According to r2SCAN meta-GGA, Lu₂TiTa₂Si₄ [P4₁] has a net magnetic moment of 0.00 μB per atom.

At the HSE06 hybrid DFT level, Ge₅O(AsO₄)₆ [R3̄] shows a theoretical least direct gap of 4.87 eV and a theoretical band gap with spin-orbit coupling of 4.87 eV.